Relaxed structures from a DFT study of interstitial H near the interface of SiO2 on 4H-SiC(1-100)

They can include metastable forms and reference structures, such as a clean host or a free molecule. Learned potentials proposed many of the starting structures, and made any amorphous part.

A periodic cell (C80H5O69Si112, charge +1), relaxed in r2SCAN:
266
Lattice="12.3112 0 0 0 10.0772 0 -0.1149 0.7693 25.09" pbc="T T T"
C 4.608 7.199 0.148
Si 7.63 5.161 0.175
Si 4.515 5.297 0.16
C 7.768 7.068 0.207
C 1.497 7.188 0.232
H 3.039 10.033 0.171
Si 10.775 5.159 0.338
Si 1.486 5.302 0.307
C 10.753 7.043 0.366
H 7.654 2.16 0.923
Si 5.933 2.746 1.117
Si 3.001 2.795 1.121
C 9.173 4.548 1.132
C 6.068 4.588 1.052
Si 3.058 7.766 1.127
Si 6.163 7.765 1.051
Si 0.021 2.659 1.157
Si 9.352 2.74 1.234
C 0.001 4.542 1.175
C 3.037 4.684 1.185
Si 9.226 7.749 1.198
Si 12.294 7.763 1.18
C 3.047 9.633 1.194
C 9.207 9.649 1.177
C 12.247 9.641 1.188
C 6.168 9.655 1.157
Si 1.507 0.194 2.046
Si 4.588 0.193 2.028
C 1.536 2.088 2.04
C 4.512 2.096 2.024
C 7.65 2.052 2.026
Si 7.674 0.128 2.091
Si 10.745 0.173 2.1
C 10.801 2.073 2.096
Si 6.106 5.231 2.883
Si 9.2 5.226 2.924
C 3.059 7.145 2.916
C 6.152 7.123 2.852
C 12.294 7.108 2.94
Si 12.295 5.209 2.952
Si 3.047 5.259 2.95
C 9.217 7.114 2.95
Si 1.52 2.714 3.828
Si 4.563 2.721 3.815
Si 7.659 2.744 3.833
C 1.518 4.601 3.844
C 4.588 4.607 3.806
C 7.651 4.606 3.787
C 10.739 4.596 3.819
Si 7.67 7.732 3.817
Si 10.759 7.735 3.843
Si 1.52 7.752 3.829
Si 4.604 7.756 3.789
C 1.506 9.641 3.823
C 4.599 9.646 3.805
C 7.675 9.624 3.846
Si 10.766 2.713 3.855
C 10.745 9.625 3.855
Si -0.022 0.187 4.732
Si 3.051 0.188 4.708
Si 6.128 0.188 4.709
Si 9.211 0.183 4.735
C -0.018 2.085 4.721
C 3.048 2.085 4.708
C 6.127 2.087 4.663
C 9.199 2.086 4.691
Si 1.51 5.232 5.624
Si 4.59 5.234 5.591
Si 7.664 5.233 5.593
Si 10.745 5.232 5.606
C 1.516 7.126 5.608
C 4.601 7.129 5.572
C 7.672 7.122 5.587
C 10.752 7.121 5.61
Si -0.028 2.713 6.498
Si 3.045 2.711 6.484
Si 6.132 2.71 6.46
Si 9.209 2.712 6.493
C 3.056 4.601 6.497
C 6.125 4.596 6.461
C 9.207 4.599 6.478
C 12.273 4.601 6.501
Si -0.025 7.747 6.511
Si 3.061 7.747 6.49
Si 6.136 7.75 6.478
Si 9.213 7.748 6.495
C -0.026 9.635 6.501
C 3.05 9.635 6.481
C 6.135 9.639 6.476
C 9.216 9.638 6.5
C 4.596 2.082 7.322
C 7.667 2.084 7.349
C 1.501 2.084 7.365
C 10.749 2.092 7.391
Si 1.51 10.266 7.385
Si 4.593 10.263 7.361
Si 7.675 10.267 7.377
Si 10.754 10.27 7.402
Si 6.125 5.229 8.24
C 6.147 7.121 8.242
Si 3.056 5.228 8.291
Si 9.211 5.233 8.27
Si 12.265 5.231 8.292
C -0.034 7.123 8.291
C 3.064 7.122 8.272
C 9.214 7.126 8.267
Si 1.49 2.703 9.14
Si 4.598 2.709 9.086
Si 7.666 2.712 9.129
C 7.658 4.599 9.098
Si 4.624 7.736 9.149
C 4.6 9.62 9.123
C 7.683 9.638 9.145
Si 10.752 2.718 9.193
C 1.492 4.593 9.155
C 4.611 4.598 9.168
C 10.729 4.609 9.212
Si 1.517 7.747 9.163
Si 7.678 7.753 9.157
Si 10.734 7.753 9.191
C 1.504 9.634 9.16
C 10.758 9.642 9.177
C 3.058 2.052 9.917
C 6.113 2.074 9.962
C 9.198 2.083 10.024
Si 3.064 10.231 10.017
Si 6.131 10.268 10.002
C -0.014 2.102 10.111
Si -0.021 10.275 10.093
Si 9.219 10.277 10.054
Si 1.486 5.239 10.928
Si 7.649 5.239 10.852
C 1.521 7.13 10.937
C 4.666 7.117 10.931
C 7.683 7.137 10.938
Si 4.65 5.223 10.99
Si 10.721 5.262 11.027
C 10.714 7.155 10.996
Si 3.04 2.703 11.62
Si 6.069 2.679 11.721
Si 9.211 2.689 11.802
C 3.037 4.591 11.75
C 9.123 4.565 11.779
Si 3.113 7.701 11.783
Si -0.028 7.768 11.818
Si 6.176 7.804 11.836
C 3.077 9.572 11.799
C 6.14 9.678 11.766
C 9.222 9.697 11.841
Si -0.014 2.758 11.937
C 6.209 4.553 11.861
C -0.043 4.654 11.933
Si 9.177 7.82 11.882
C -0.018 9.631 11.887
C 4.518 2.092 12.596
C 7.606 2.118 12.636
C 1.614 2.051 12.653
C 10.736 2.09 12.723
Si 1.57 10.224 12.697
Si 4.594 10.278 12.661
Si 7.65 10.33 12.682
Si 10.762 10.294 12.8
O 8.699 4.947 13.15
O 3.286 6.928 13.235
O 12.24 7.109 13.318
Si 7.156 4.451 13.531
Si 2.992 5.337 13.462
O 6.383 7.492 13.462
O 8.974 7.562 13.511
Si 0.08 5.511 13.625
H 10.665 2.482 13.748
O 7.309 2.837 13.889
O 2.124 2.526 13.953
Si 3.769 2.775 14.135
H 4.63 9.818 14.064
O 1.563 5.25 14.201
O 1.723 9.714 14.225
O 7.609 9.717 14.194
O 4.008 4.403 14.331
Si 7.654 8.087 14.342
O 10.819 9.824 14.369
O 11.375 5.091 14.804
O 6.648 5.126 14.87
O 4.203 2.072 15.496
O 2.791 7.737 15.745
Si 1.757 8.995 15.671
O 7.645 7.804 15.934
Si 11.183 9.405 15.899
O 0.232 8.514 15.964
Si 11.33 4.685 16.37
Si 6.109 5.16 16.392
O 11.013 3.098 16.455
O 5.076 6.409 16.463
O 9.95 8.668 16.606
O 11.51 0.613 16.805
Si 3.986 7.524 16.836
O 2.276 10.095 16.757
Si 4.198 2.835 16.926
O 5.488 3.781 16.966
O 2.955 3.859 17.088
O 0.449 4.933 17.129
O 10.125 5.46 17.099
O 4.621 9.024 17.104
Si 8.499 8.347 17.242
O 7.421 5.265 17.28
Si 11.694 2.035 17.468
O 0.933 2.425 17.712
Si 3.583 10.149 17.728
Si 1.531 3.928 17.827
O 4.168 1.571 17.945
Si 8.799 5.537 18.022
O 7.766 9.638 17.955
O 3.25 7.097 18.223
O 8.668 7.146 18.356
O 11.028 2.147 18.933
O 8.898 4.372 19.169
O 3.181 9.591 19.201
O 1.803 4.338 19.367
Si 8.013 10.206 19.486
Si 3.326 8.011 19.56
O 9.587 9.793 19.612
O 7.887 1.787 19.78
O 4.804 7.768 20.166
Si 8.563 3.244 20.316
O 11.68 8.15 20.35
Si 11.28 2.157 20.531
O 2.077 7.6 20.477
O 7.011 9.316 20.467
Si 10.667 9.376 20.733
Si 1.199 4.335 20.861
O 0.2 3.075 21.022
O 11.537 10.714 21.046
O 9.903 2.78 21.111
O 0.38 5.73 21.07
Si 0.601 7.337 21.065
Si 6.111 8.068 21.057
O 6.938 6.676 21.24
O 7.785 4.17 21.447
O 2.435 4.142 21.936
O 9.665 8.988 21.941
Si 7.801 5.642 22.152
O 9.238 6.426 22.368
O 5.512 8.347 22.535
O 0.608 7.895 22.576
Si 9.372 7.901 23.061
O 2.938 8.957 23.103
Si 2.738 4.508 23.475
Si 1.406 8.79 23.631
Si 4.474 8.927 23.598
O 7.31 5.457 23.712
O 0.783 10.311 23.683
O 4.955 10.501 23.736
O 4.092 5.418 23.751
O 7.646 0.944 23.874
O 10.506 0.882 23.887
O 1.458 5.422 23.904
O 8 8.258 23.913
H 10.704 5.494 24.023
O 10.649 8.142 24.044
Si 12 1.042 24.558
Si 6.158 1.113 24.552
Si 9.087 1.198 24.599
O 2.858 3.267 24.568
O -0.084 2.663 24.77
O 5.933 2.735 24.763
O 9.11 2.831 24.845

A periodic cell (C80H5O69Si112, charge +1), relaxed in r2SCAN:
266
Lattice="12.3112 0 0 0 10.0772 0 -0.1149 0.7693 25.09" pbc="T T T"
Si 4.476 5.349 0.143
C 4.599 7.23 0.146
Si 7.633 5.166 0.154
C 7.765 7.073 0.198
C 1.489 7.196 0.228
H 3.026 10.038 0.165
Si 10.753 5.15 0.341
Si 1.459 5.313 0.306
C 10.747 7.038 0.366
Si 5.709 2.823 0.867
C 6.037 4.614 1.003
Si 6.17 7.782 1.046
Si 2.955 2.812 1.12
C 9.152 4.536 1.126
Si 3.045 7.78 1.127
C 6.177 9.687 1.147
Si 0.001 2.659 1.161
Si 9.298 2.7 1.236
C 12.298 4.543 1.177
C 3.018 4.7 1.178
Si 9.224 7.752 1.199
Si 12.285 7.765 1.181
C 3.041 9.644 1.19
C 9.207 9.646 1.175
C 12.245 9.642 1.188
H 7.17 2.765 1.708
Si 1.5 0.198 2.047
Si 4.59 0.2 2.01
C 1.524 2.093 2.044
C 4.507 2.108 1.983
Si 7.688 0.158 2.093
Si 10.743 0.179 2.101
C 10.8 2.075 2.089
C 7.841 2.036 2.186
C 6.158 7.12 2.841
Si 6.107 5.221 2.882
Si 9.191 5.215 2.92
C 9.217 7.108 2.949
C 12.293 7.109 2.941
C 3.058 7.152 2.913
Si 12.287 5.209 2.954
Si 3.04 5.268 2.95
Si 1.522 2.717 3.832
Si 4.586 2.729 3.805
C 1.516 4.605 3.844
C 4.587 4.61 3.797
C 7.649 4.592 3.795
C 10.735 4.593 3.82
Si 7.677 7.732 3.818
Si 10.758 7.734 3.844
Si 1.518 7.755 3.83
Si 4.608 7.76 3.781
C 1.509 9.644 3.822
C 7.681 9.621 3.848
C 4.606 9.656 3.792
Si 7.705 2.712 3.914
Si 10.768 2.708 3.856
C 10.748 9.624 3.857
Si -0.02 0.189 4.735
Si 3.057 0.191 4.703
Si 6.135 0.189 4.712
C -0.011 2.086 4.725
C 3.063 2.089 4.694
C 6.127 2.086 4.686
Si 9.22 0.178 4.75
C 9.239 2.077 4.758
Si 1.511 5.234 5.625
Si 4.594 5.236 5.59
Si 7.665 5.232 5.597
Si 10.744 5.23 5.608
C 1.518 7.128 5.608
C 4.605 7.133 5.566
C 7.675 7.12 5.59
C 10.754 7.119 5.612
Si -0.024 2.713 6.503
Si 3.053 2.712 6.48
Si 6.13 2.709 6.473
Si 9.229 2.709 6.526
C 3.06 4.602 6.495
C 6.125 4.596 6.465
C 9.21 4.598 6.488
C 12.275 4.601 6.503
Si -0.024 7.747 6.513
Si 3.064 7.749 6.488
Si 9.216 7.745 6.502
Si 6.14 7.75 6.479
C -0.023 9.635 6.503
C 3.056 9.638 6.478
C 6.138 9.638 6.479
C 9.221 9.632 6.512
C 4.596 2.082 7.332
C 1.51 2.085 7.364
C 7.671 2.084 7.361
C 10.766 2.092 7.417
Si 1.515 10.267 7.385
Si 4.596 10.264 7.363
Si 7.678 10.267 7.383
Si 10.76 10.269 7.412
Si 6.127 5.229 8.244
C 6.149 7.122 8.245
Si 3.06 5.228 8.291
Si 9.214 5.233 8.277
Si 12.268 5.231 8.294
C -0.032 7.124 8.293
C 3.068 7.123 8.27
C 9.216 7.125 8.274
Si 1.496 2.703 9.142
Si 4.599 2.709 9.094
Si 7.668 2.712 9.138
C 7.66 4.599 9.104
C 4.602 9.621 9.126
Si 10.761 2.718 9.208
C 1.496 4.593 9.156
C 4.613 4.598 9.172
C 10.733 4.61 9.219
Si 1.52 7.748 9.163
Si 4.627 7.737 9.151
Si 7.68 7.752 9.162
Si 10.737 7.752 9.197
C 1.509 9.635 9.161
C 7.685 9.637 9.151
C 10.763 9.641 9.185
C 3.06 2.052 9.923
C 6.115 2.074 9.969
C 9.202 2.084 10.033
Si 3.067 10.231 10.021
Si 6.134 10.268 10.007
C -0.005 2.102 10.121
Si -0.016 10.275 10.097
Si 9.222 10.277 10.06
Si 1.49 5.24 10.93
Si 7.651 5.239 10.858
C 1.524 7.13 10.938
C 4.669 7.117 10.934
C 7.685 7.137 10.942
Si 4.653 5.224 10.993
Si 10.724 5.262 11.033
C 10.717 7.155 11.002
Si 3.042 2.703 11.626
Si 6.072 2.679 11.727
Si 9.215 2.689 11.81
C 3.039 4.591 11.754
C 9.126 4.566 11.785
Si 3.116 7.701 11.786
Si -0.024 7.769 11.82
Si 6.178 7.804 11.84
C 3.079 9.572 11.802
C 6.143 9.678 11.771
C 9.225 9.697 11.847
Si -0.008 2.759 11.944
C 6.211 4.553 11.866
C -0.039 4.654 11.936
Si 9.18 7.82 11.886
C -0.014 9.631 11.89
C 4.521 2.091 12.602
C 7.608 2.118 12.643
C 1.617 2.052 12.661
C 10.74 2.091 12.728
Si 1.573 10.225 12.7
Si 4.596 10.278 12.665
Si 7.653 10.33 12.687
Si 10.766 10.294 12.802
O 8.7 4.947 13.156
O 3.288 6.928 13.238
O 12.248 7.11 13.321
Si 7.157 4.452 13.537
Si 2.995 5.337 13.465
O 6.384 7.491 13.466
O 8.976 7.561 13.516
Si 0.085 5.512 13.625
H 10.671 2.48 13.754
O 7.309 2.838 13.895
O 2.129 2.524 13.961
Si 3.773 2.774 14.139
H 4.63 9.817 14.068
O 1.566 5.248 14.205
O 1.723 9.716 14.228
O 7.611 9.716 14.199
O 4.012 4.403 14.334
Si 7.655 8.086 14.345
O 10.821 9.823 14.37
O 11.375 5.091 14.799
O 6.652 5.126 14.878
O 4.209 2.072 15.5
O 2.79 7.74 15.745
Si 1.755 8.997 15.673
O 7.646 7.803 15.937
Si 11.184 9.406 15.9
O 0.231 8.514 15.967
Si 11.325 4.687 16.365
Si 6.105 5.163 16.397
O 11.01 3.099 16.452
O 5.072 6.412 16.463
O 9.949 8.674 16.608
O 11.514 0.615 16.804
Si 3.983 7.528 16.836
O 2.272 10.098 16.759
Si 4.196 2.838 16.929
O 5.484 3.785 16.973
O 2.951 3.861 17.084
O 0.443 4.937 17.126
O 10.116 5.461 17.087
O 4.617 9.028 17.108
Si 8.499 8.349 17.243
O 7.412 5.274 17.293
Si 11.691 2.037 17.466
O 0.928 2.43 17.715
Si 3.579 10.152 17.73
Si 1.527 3.933 17.822
O 4.162 1.575 17.95
Si 8.798 5.541 18.021
O 7.762 9.638 17.956
O 3.244 7.099 18.222
O 8.674 7.149 18.358
O 11.02 2.147 18.928
O 8.905 4.373 19.164
O 3.173 9.593 19.202
O 1.801 4.349 19.361
Si 8.009 10.211 19.485
Si 3.322 8.013 19.558
O 9.583 9.799 19.611
O 7.883 1.792 19.775
O 4.803 7.773 20.157
Si 8.563 3.246 20.309
O 11.681 8.158 20.339
Si 11.275 2.16 20.526
O 2.078 7.599 20.481
O 7.007 9.324 20.469
Si 10.666 9.381 20.728
Si 1.188 4.345 20.85
O 0.196 3.081 21.011
O 11.537 10.718 21.042
O 9.899 2.781 21.108
O 0.37 5.737 21.062
Si 0.597 7.344 21.059
Si 6.108 8.072 21.052
O 6.938 6.682 21.228
O 7.781 4.175 21.435
O 2.423 4.155 21.93
O 9.671 8.99 21.939
Si 7.804 5.647 22.137
O 9.239 6.429 22.357
O 5.502 8.338 22.531
O 0.6 7.901 22.571
Si 9.376 7.902 23.057
O 2.928 8.963 23.096
Si 2.714 4.529 23.466
Si 1.395 8.798 23.626
Si 4.465 8.933 23.585
O 4.067 5.446 23.741
O 7.303 5.462 23.694
O 0.779 10.319 23.68
O 4.957 10.5 23.722
O 7.653 0.92 23.853
O 10.503 0.886 23.889
O 1.433 5.43 23.903
O 8 8.255 23.904
H 10.697 5.493 24.024
O 10.649 8.139 24.044
Si 6.175 1.098 24.526
Si 11.994 1.047 24.559
Si 9.081 1.205 24.601
O 5.926 2.736 24.648
O 2.862 3.289 24.563
O -0.079 2.667 24.771
O 9.073 2.827 24.834

A periodic cell (C80H5O69Si112, net moment 1 μB), relaxed in r2SCAN:
266
Lattice="12.3112 0 0 0 10.0772 0 -0.1149 0.7693 25.09" pbc="T T T"
C 4.612 7.198 0.146
Si 7.637 5.172 0.172
Si 4.533 5.287 0.157
C 7.773 7.075 0.195
C 1.498 7.186 0.23
H 3.044 10.034 0.169
Si 10.759 5.146 0.344
Si 1.486 5.296 0.305
C 10.753 7.038 0.365
C 6.081 4.593 1.016
Si 6.172 7.773 1.047
Si 6.104 2.698 1.131
Si 3.029 2.786 1.111
C 9.162 4.545 1.124
Si 3.063 7.766 1.122
Si 9.201 2.7 1.217
Si 12.304 2.654 1.155
C -0.002 4.54 1.17
C 3.042 4.681 1.176
Si 9.225 7.761 1.191
Si 12.291 7.764 1.178
C 3.049 9.632 1.192
C 12.244 9.642 1.188
C 6.177 9.656 1.153
C 9.205 9.654 1.172
Si 1.507 0.198 2.038
Si 4.601 0.199 2.016
C 1.535 2.091 2.027
C 4.542 2.091 1.985
Si 7.676 0.183 2.084
Si 10.733 0.189 2.092
C 7.66 2.074 2.056
C 10.754 2.084 2.07
C 6.158 7.12 2.848
H 6.122 3.363 2.886
Si 6.118 5.208 2.869
Si 9.197 5.219 2.911
Si 12.291 5.205 2.945
Si 3.046 5.258 2.941
C 3.06 7.145 2.912
C 9.219 7.114 2.942
C 12.295 7.106 2.938
Si 1.522 2.71 3.813
Si 4.583 2.716 3.79
Si 7.663 2.708 3.827
Si 10.752 2.706 3.833
C 1.517 4.6 3.838
C 4.571 4.62 3.815
C 7.674 4.61 3.812
C 10.739 4.594 3.814
Si 7.673 7.736 3.808
Si 10.757 7.736 3.833
Si 1.521 7.752 3.82
Si 4.612 7.753 3.779
C 1.508 9.639 3.818
C 4.604 9.642 3.801
C 7.678 9.624 3.844
C 10.745 9.625 3.85
Si -0.022 0.189 4.72
Si 3.056 0.188 4.696
Si 6.133 0.183 4.708
Si 9.213 0.184 4.732
C -0.02 2.086 4.709
C 3.051 2.083 4.699
C 6.123 2.072 4.705
C 9.213 2.08 4.719
Si 1.512 5.23 5.614
Si 4.592 5.235 5.588
Si 7.669 5.233 5.591
Si 10.744 5.228 5.595
C 1.519 7.125 5.605
C 4.605 7.13 5.572
C 7.675 7.123 5.589
C 10.753 7.119 5.607
Si -0.028 2.71 6.484
Si 3.049 2.708 6.471
Si 6.13 2.707 6.465
Si 9.216 2.708 6.493
C 3.057 4.599 6.497
C 6.126 4.596 6.465
C 9.213 4.598 6.485
C 12.275 4.6 6.497
Si -0.024 7.746 6.501
Si 3.065 7.746 6.481
Si 6.14 7.748 6.474
Si 9.214 7.747 6.49
C -0.024 9.634 6.496
C 3.053 9.635 6.478
C 6.138 9.633 6.482
C 9.219 9.635 6.503
C 4.593 2.081 7.33
C 1.503 2.083 7.359
C 7.671 2.083 7.357
C 10.757 2.091 7.398
Si 1.512 10.266 7.375
Si 4.595 10.263 7.355
Si 7.677 10.266 7.373
Si 10.757 10.27 7.396
Si 6.128 5.227 8.236
C 6.15 7.119 8.245
Si 3.058 5.226 8.284
Si 9.215 5.231 8.266
Si 12.267 5.229 8.282
C -0.032 7.122 8.288
C 3.067 7.12 8.269
C 9.216 7.124 8.268
Si 1.492 2.701 9.13
Si 4.598 2.707 9.084
Si 7.67 2.71 9.126
C 7.661 4.598 9.101
Si 4.627 7.734 9.144
C 4.601 9.619 9.124
C 7.686 9.636 9.147
Si 10.757 2.716 9.189
C 1.494 4.591 9.152
C 4.613 4.596 9.17
C 10.733 4.608 9.213
Si 1.519 7.746 9.155
Si 7.681 7.751 9.153
Si 10.736 7.752 9.185
C 1.507 9.633 9.156
C 10.762 9.641 9.177
C 3.057 2.05 9.918
C 6.115 2.073 9.963
C 9.202 2.082 10.026
Si 3.065 10.23 10.011
Si 6.134 10.266 9.998
Si 9.222 10.276 10.05
C -0.01 2.101 10.112
Si -0.018 10.274 10.087
Si 7.652 5.237 10.849
Si 1.489 5.238 10.921
C 1.524 7.129 10.934
C 4.669 7.115 10.931
C 7.686 7.136 10.939
Si 4.653 5.222 10.984
Si 10.724 5.261 11.022
C 10.717 7.153 10.996
Si 3.041 2.701 11.616
Si 6.072 2.678 11.717
C 3.038 4.59 11.749
Si 9.215 2.688 11.8
C 9.127 4.565 11.779
Si 3.115 7.699 11.779
Si -0.025 7.767 11.813
Si 6.178 7.803 11.834
C 3.078 9.57 11.797
C 6.143 9.677 11.766
C 9.225 9.696 11.841
Si -0.01 2.757 11.932
C 6.212 4.551 11.861
C -0.04 4.652 11.931
Si 9.181 7.819 11.879
C -0.015 9.629 11.884
C 4.52 2.091 12.595
C 7.609 2.118 12.636
C 1.616 2.051 12.653
C 10.74 2.09 12.722
Si 1.572 10.223 12.691
Si 4.596 10.277 12.657
Si 7.653 10.329 12.678
Si 10.766 10.293 12.794
O 8.702 4.946 13.152
O 3.285 6.928 13.234
O 12.245 7.108 13.316
Si 7.159 4.45 13.527
Si 2.994 5.336 13.456
O 6.386 7.493 13.463
O 8.978 7.562 13.512
Si 0.085 5.509 13.617
H 10.672 2.481 13.748
O 7.313 2.836 13.89
O 2.127 2.523 13.954
Si 3.771 2.774 14.129
H 4.631 9.82 14.061
O 1.566 5.247 14.2
O 1.723 9.718 14.223
O 7.613 9.719 14.194
O 4.01 4.403 14.329
Si 7.659 8.088 14.34
O 10.823 9.825 14.366
O 11.378 5.09 14.796
O 6.654 5.124 14.87
O 4.208 2.075 15.493
O 2.794 7.742 15.741
Si 1.76 8.998 15.667
O 7.651 7.807 15.933
Si 11.188 9.408 15.894
O 0.236 8.515 15.963
O 11.015 3.098 16.45
Si 11.33 4.685 16.361
Si 6.11 5.164 16.389
O 5.078 6.415 16.455
O 9.955 8.672 16.604
O 11.518 0.616 16.798
Si 3.989 7.531 16.831
O 2.278 10.099 16.753
Si 4.197 2.841 16.921
O 5.487 3.787 16.965
O 2.954 3.864 17.079
O 0.447 4.935 17.126
O 10.12 5.459 17.082
O 4.624 9.032 17.095
Si 8.505 8.35 17.241
O 7.418 5.273 17.283
Si 11.697 2.037 17.465
O 0.937 2.429 17.705
Si 3.585 10.153 17.724
Si 1.532 3.934 17.824
O 4.167 1.577 17.941
Si 8.802 5.537 18.019
O 7.774 9.639 17.956
O 3.254 7.104 18.217
O 8.679 7.146 18.351
O 11.033 2.148 18.927
O 8.908 4.366 19.154
O 3.184 9.594 19.195
O 1.81 4.344 19.361
Si 8.023 10.207 19.492
Si 3.337 8.014 19.558
O 9.598 9.796 19.608
O 7.895 1.789 19.775
O 4.822 7.776 20.142
Si 8.569 3.247 20.315
O 11.699 8.16 20.335
Si 11.287 2.162 20.528
O 2.091 7.6 20.474
O 7.02 9.319 20.467
Si 10.68 9.378 20.731
Si 1.207 4.345 20.86
O 0.207 3.083 21.007
O 11.549 10.719 21.035
O 9.91 2.785 21.103
O 0.386 5.738 21.055
Si 0.612 7.345 21.065
Si 6.117 8.069 21.061
O 6.944 6.678 21.227
O 7.79 4.18 21.429
O 2.441 4.152 21.928
O 9.683 8.986 21.934
Si 7.813 5.65 22.148
O 9.253 6.433 22.334
O 5.498 8.34 22.525
O 0.617 7.904 22.569
Si 9.384 7.898 23.057
O 2.941 8.964 23.104
Si 2.742 4.514 23.476
Si 1.41 8.795 23.638
Si 4.479 8.931 23.606
O 4.091 5.428 23.737
O 7.33 5.471 23.699
O 0.778 10.311 23.68
O 4.971 10.497 23.731
O 7.654 0.901 23.853
O 10.503 0.872 23.883
O 1.456 5.425 23.895
O 8.007 8.248 23.893
H 10.7 5.496 24.024
O 10.66 8.13 24.038
Si 6.178 1.12 24.548
Si 11.991 1.041 24.56
Si 9.078 1.208 24.593
O 2.858 3.267 24.553
O 5.967 2.728 24.738
O -0.087 2.661 24.763
O 9.093 2.831 24.805
